Simulation summary

Task: estimate the DFT (r2SCAN) result for K2Sb2TeSe3 [No. 1] (fixed Rb2Sb2TeSe3 cell).
Answer: computed minimum direct energy gap 1.661 eV